## Ba₂NiO₅Pd in Cmc2₁, orthorhombic
r2SCAN+U results
energy of formation: -1.75 eV per atom

## AuGeIn₂Sr in I4mm, tetragonal
DFT-r2SCAN results
energy of formation: -0.56 eV per atom

## IrLa₂Pt in Amm2, orthorhombic
DFT-r2SCAN results
energy of formation: -1.02 eV per atom

## CoNi2Ir8 in C2/m
DFT-r2SCAN results
energy of formation: 0.02 eV per atom

## Bi₂CNSc₄ in P-3m1, trigonal
DFT-r2SCAN results
energy of formation: -1.03 eV per atom

## Tl3AlS3 in P21/c
r2SCAN+rVV10 results
energy of formation: -0.76 eV per atom

## B₇CoY₃ in Cmcm, orthorhombic
DFT-r2SCAN results
energy of formation: -0.59 eV per atom

## Ga₂GeSe₆ in C2/c, monoclinic
r2SCAN+rVV10 results
energy of formation: -0.40 eV per atom